Computed values

According to r2SCAN, an isolated Co impurity in ScHf5N4 [C2/m, No. 12] has a heat of solution of Co of 1.98 eV, a heat of solution of Co at saturation of 2.80 eV and a change of volume by one atom of Co of 12.2 Å³.

According to r2SCAN, an isolated Co impurity in Nb5Si3 [I4/mcm, No. 140] has a heat of solution of Co of -0.15 eV, a heat of solution of Co at saturation of 0.12 eV and a change of volume by one atom of Co of -1.1 Å³.